| Formula | Symmetry | Functional | Remark | Result |
|---|---|---|---|---|
| ordered SiTe0.5Se1.5 | Cm | r2SCAN and r2SCAN+rVV10 | signs depend on the cell's orientation | electro-optic tensor element r11 -0.83 pm/V; electro-optic tensor element r33 -0.32 pm/V; electro-optic tensor element r51 0.29 pm/V; electro-optic tensor element r23 -0.21 pm/V; electro-optic tensor element r53 -0.13 pm/V; electro-optic tensor element r31 -0.08 pm/V |
| V2ZrCaO8 | I-4m2 | r2SCAN meta-GGA | signs depend on the cell's orientation | electro-optic tensor element r13 4.91 pm/V; electro-optic tensor element r51 3.68 pm/V |
| indium(III) telluride | I41md | r2SCAN and r2SCAN+rVV10 | signs depend on the cell's orientation | electro-optic tensor element r33 -2.44 pm/V; electro-optic tensor element r13 1.10 pm/V; electro-optic tensor element r51 -0.41 pm/V |
| LiC5H3O4N2·H2O | P1 | r2SCAN and r2SCAN+rVV10 | signs depend on the cell's orientation | electro-optic tensor element r11 -0.18 pm/V; electro-optic tensor element r62 -0.16 pm/V; electro-optic tensor element r43 -0.11 pm/V; electro-optic tensor element r12 -0.10 pm/V; electro-optic tensor element r53 0.10 pm/V; electro-optic tensor element r32 0.06 pm/V |
| AlGaMgTe2Se2 | C2 | r2SCAN and r2SCAN+rVV10 | signs depend on the cell's orientation | electro-optic tensor element r41 -0.30 pm/V; electro-optic tensor element r63 -0.24 pm/V |
| Mg2CdSe3 | Cc | r2SCAN and r2SCAN+rVV10 | signs depend on the cell's orientation | electro-optic tensor element r33 2.10 pm/V; electro-optic tensor element r21 1.39 pm/V; electro-optic tensor element r62 1.31 pm/V; electro-optic tensor element r11 -1.22 pm/V; electro-optic tensor element r23 -0.96 pm/V; electro-optic tensor element r42 -0.96 pm/V |
| In2ZnTe2Se2 | P1 | r2SCAN and r2SCAN+rVV10 | signs depend on the cell's orientation | electro-optic tensor element r63 -5.15 pm/V; electro-optic tensor element r52 -4.58 pm/V; electro-optic tensor element r41 -4.47 pm/V; electro-optic tensor element r43 -1.10 pm/V; electro-optic tensor element r32 -0.95 pm/V; electro-optic tensor element r42 0.67 pm/V |
| SnYF7 | P21 | r2SCAN meta-GGA | signs depend on the cell's orientation | electro-optic tensor element r32 0.67 pm/V; electro-optic tensor element r22 0.39 pm/V; electro-optic tensor element r43 0.24 pm/V; electro-optic tensor element r52 0.23 pm/V; electro-optic tensor element r12 0.23 pm/V; electro-optic tensor element r61 0.09 pm/V |